First-principles data

compound & space group & system & theory & remark & log₁₀[Φ/(atoms m⁻¹ s⁻¹)] at 100 °C & log₁₀[Φ/(atoms m⁻¹ s⁻¹)] at 400 °C & log₁₀[Φ/(atoms m⁻¹ s⁻¹)] at 800 °C \\
\hline
dimolybdenum carbide & Pbcn, no. 60 & N interstitial migration, N on the C site with that atom kicked out in the ground state, along the fastest diffusion direction, [001], at 1 bar N$_{2}$, assuming a dilute solution and no compound formation & RPBE + harmonic transition-state theory on rescaled r2SCAN geometries and vibrations & not checked against measurements; the lowest interstitial has a host atom off its site, which may take a high barrier to reach; in the undisturbed crystal it would dissolve less, bind to vacancies more strongly and perhaps move faster; one saddle of the network is mostly a move of host atoms, with an assumed prefactor; reaching this path from the most stable site may cost more & -17.0 & -1.4 & 5.8 \\
tantalum nitride & P-62m, no. 189 & S interstitial migration, S on the N site with that atom kicked out in the ground state, along the fastest diffusion direction, [001], at 1 bar S$_{2}$, assuming a dilute solution and no compound formation & PBEsol + harmonic transition-state theory on rescaled r2SCAN geometries and vibrations & not checked against measurements; the small cell strains the interstitial, raising its energy; the small cell strains the saddle, raising its energy; one saddle of the network is mostly a move of host atoms, with an assumed prefactor; a lower path may have been missed & -89.8 & -42.4 & -20.3 \\
cobalt monosilicide & P2$_{1}$3, no. 198 & P interstitial migration, P_Si at rest (Si ejected), p(PH$_{3}$) = p(H$_{2}$) = 1 bar, infinite dilution, compound formation suppressed & RPBE + harmonic transition-state theory on rescaled r2SCAN geometries and vibrations & not checked against measurements; one hop wasn't confirmed by a DFT saddle, so a barrier may be higher; reaching this path from the most stable site may cost more & -58.9 & -22.6 & -5.6 \\
TiSi2 & Cmcm & I migration by the interstitial mechanism, at rest I takes a site of Si and pushes that atom out, in the fastest direction, along [001], under 1 bar of I2, as if the solution stayed dilute and no compound formed & RPBE + harmonic transition-state theory on rescaled r2SCAN geometries and vibrations & not checked against measurements; the lowest interstitial has a host atom off its site, which may take a high barrier to reach; the small cell strains the interstitial, raising its energy; the small cell strains the saddle, raising its energy; a lower path may have been missed; reaching this path from the most stable site may cost more & -126.8 & -62.8 & -33.0 \\
IrAl & Pm-3m & Br migration by the interstitial mechanism, under 1 bar each of HBr and H2, as if the solution stayed dilute and no compound formed & r2SCAN + harmonic transition-state theory & not checked against measurements; the real crystal is probably full of vacancies, unlike this ideal one; the small cell strains the interstitial, raising its energy; the small cell strains the saddle, raising its energy & -155.2 & -78.5 & -42.9 \\
RuO2 & P42/mnm & F migration by the interstitial mechanism, in the fastest direction, along [001], under 1 bar each of HF and H2, as if the solution stayed dilute and no compound formed & RPBE + harmonic transition-state theory on rescaled r2SCAN geometries and vibrations & not checked against measurements; run without spin, though r2SCAN would give the crystal moments; one saddle of the network is mostly a move of host atoms, with an assumed prefactor; an unconverged hop may be higher; a lower path may have been missed & -50.6 & -20.3 & -6.1 \\
titanium carbide & Fm-3m, no. 225 & O interstitial migration, O replacing C at rest, the C atom kicked out, gas reference O$_{2}$ at 1 bar, dilute, no compounds formed & r2SCAN+rVV10 + harmonic transition-state theory on rescaled r2SCAN geometries and vibrations & not checked against measurements; a lower path may have been missed; beyond the dilute limit, so only a formal value & -24.4 & -5.8 & 2.8 \\
purple plague & Fm-3m, no. 225 & P interstitial migration, P replacing Au at rest, the Au atom kicked out, gas reference P2 at 1 bar, dilute, no compounds formed & r2SCAN+rVV10 + harmonic transition-state theory on rescaled r2SCAN geometries and vibrations & not checked against measurements; the lowest interstitial has a host atom off its site, which may take a high barrier to reach; in the undisturbed crystal it would dissolve less, bind to vacancies more strongly and perhaps move faster; reaching this path from the most stable site may cost more & -4.9 & 5.5 & 10.4 \\
WSi2 & I4/mmm & P migration by the interstitial mechanism, on the way P takes a site of Si and pushes that atom out, in the fastest direction, along [001], under 1 bar each of PH3 and H2, as if the solution stayed dilute and no compound formed & r2SCAN+rVV10 + harmonic transition-state theory on rescaled r2SCAN geometries and vibrations & not checked against measurements; reaching this path from the most stable site may cost more & -80.0 & -33.8 & -12.2 \\
molybdenum & Im-3m, no. 229 & I interstitial migration, at 1 bar I2, assuming a dilute solution and no compound formation & RPBE + harmonic transition-state theory on rescaled r2SCAN geometries and vibrations & not checked against measurements; the small cell strains the interstitial, raising its energy; the small cell strains the saddle, raising its energy & -134.9 & -67.4 & -36.0 \\
Al1 N1 Ti2 & P6$_{3}$/mmc, no. 194 & Cl interstitial migration, along the fastest axis, parallel to the (001) plane, HCl and H$_{2}$ partial pressures of 1 bar each, dilute-solution approximation, compound formation neglected & r2SCAN+rVV10 + harmonic transition-state theory on rescaled r2SCAN geometries and vibrations & not checked against measurements; one saddle of the network is mostly a move of host atoms, with an assumed prefactor & -40.3 & -14.8 & -2.9 \\
pentatitanium trisilicide & P6$_{3}$/mcm, no. 193 & F interstitial migration, parallel to [001] (fastest direction), F$_{2}$ pressure of 1 bar, dilute-solution approximation, ignoring compound precipitation & RPBE + harmonic transition-state theory on rescaled r2SCAN geometries and vibrations & not checked against measurements; beyond the dilute limit, so only a formal value & 42.0 & 31.0 & 26.0 \\
tantalum disilicide & P6$_{2}$22, no. 180 & Cl interstitial migration, along the fastest axis, parallel to the (001) plane, HCl and H$_{2}$ partial pressures of 1 bar each, dilute-solution approximation, compound formation neglected & PBEsol + harmonic transition-state theory on rescaled r2SCAN geometries and vibrations & not checked against measurements; one saddle of the network is mostly a move of host atoms, with an assumed prefactor & -92.5 & -43.6 & -20.8 \\
titanium trialuminide & I4/mmm, no. 139 & S interstitial migration, along the fastest axis, parallel to the (001) plane, H$_{2}$S and H$_{2}$ partial pressures of 1 bar each, dilute-solution approximation, compound formation neglected & r2SCAN+rVV10 + harmonic transition-state theory on rescaled r2SCAN geometries and vibrations & not checked against measurements; one saddle of the network is mostly a move of host atoms, with an assumed prefactor & -16.7 & -0.6 & 7.0 \\
Pd & Fm-3m & Ar migration by the interstitial mechanism, at rest Ar takes a site of Pd and pushes that atom out, under 1 bar of Ar, as if the solution stayed dilute and no compound formed & PBEsol + harmonic transition-state theory on rescaled r2SCAN geometries and vibrations & not checked against measurements; run without spin, though r2SCAN would give the crystal moments; the small cell strains the interstitial, raising its energy; the small cell strains the saddle, raising its energy; a lower path may have been missed; reaching this path from the most stable site may cost more & -108.2 & -52.9 & -27.2 \\
IrO2 & P42/mnm & Ar migration by the interstitial mechanism, in the fastest direction, along [001], under 1 bar of Ar, as if the solution stayed dilute and no compound formed & r2SCAN + harmonic transition-state theory & not checked against measurements; the small cell strains the saddle, raising its energy & -113.1 & -56.1 & -29.6 \\